Computed values

Task: estimate the PBEsol result for LiAlTi2O6 in Pmm2 (on the lattice of LiAlZr2O6) (remark: doubtful: the cells may differ in a second way, such as a distortion that only some of them made, so their differences needn't come from the stated change).
Answer: hole mass (harmonic mean over directions) 2.050 m_e

Q: What does r²SCAN+D3(BJ) give for trigonal ordered MoS0.5Se1.5 in P-3m1 (under biaxial strain of +1.5% in the (0001) plane)?
A: The hole mass (harmonic mean over directions) is 0.866 m_e.

Task: estimate the GLLB-SC result for cubic InO6Sr2V in Fm-3m ([110], [001] shear strain component = +2.25%) (remark: doubtful).
Answer: hole mass (harmonic mean over directions) 1.536 m_e

Task: estimate the AM05 result for La2ScAlO6 in P-6m2.
Answer: hole mass (harmonic mean over directions) 2.304 m_e

Q: What does PBE give for cubic AlN in F-43m (under biaxial strain of -2% in the (111) plane) (remark: doubtful)?
A: The hole mass (harmonic mean over directions) is 0.669 m_e.

Q: What does PBEsol give for rhombohedral GeO4Zr in R-3m?
A: The hole mass (harmonic mean over directions) is 1.395 m_e.

Task: estimate the GLLB-SC result for Sn4S5Se3 in P3m1.
Answer: hole mass (harmonic mean over directions) 0.578 m_e

Task: estimate the PBE+D3 result for Zn4Te2SSe in Amm2.
Answer: hole mass (harmonic mean over directions) 0.209 m_e

Task: estimate the r2SCAN result for a 2D form of InS (in-plane strain: +0.5%, biaxial).
Answer: hole mass (harmonic mean over directions) 0.530 m_e

Task: estimate the AM05 result for Ba3SrTa2O9 in P63/mmc.
Answer: hole mass (harmonic mean over directions) 2.422 m_e

Q: What does r2SCAN give for orthorhombic OsSb2 in Pnnm?
A: The hole mass (harmonic mean over directions) is 0.434 m_e.

Q: What does rVV10 give for a sheet of Pt2ZrTiS8?
A: The hole mass (harmonic mean over directions) is 0.601 m_e.